Simulation summary

Task: estimate the DFT-HSE06 result for Sc3Se2S in No. 71 (+2% [001] uniaxial strain, lateral dimensions fixed).
Answer: lowest optical-branch frequency at the BZ center (negative for an imaginary mode) 96.73 1/cm

Task: estimate the PET-OMAD-S (machine-learned potential) result for CsRbMg2Cl6 in No. 225.
Answer: bulk elastic modulus 35 GPa

Q: What does PET-MAD-S 1.6+D3(BJ) (machine-learned potential) give for BaSrAg2Sb2 in No. 164?
A: The V/N is 29.3 Å³ per atom.

Q: What does DFT-PBEsol give for chalcopyrite AgInS2 in I-42d?
A: The E_form is -0.44 eV per atom.